{"formula": "Tl3NbO4", "sg": "Imm2, no. 44", "xc": "HSE06 hybrid DFT", "net magnetic moment μ [μB per atom]": 0.00}
{"formula": "NaLi3Au2In2", "sg": "P-4m2, no. 115", "xc": "DFT (PBEsol)", "net magnetic moment μ [μB per atom]": 0.00}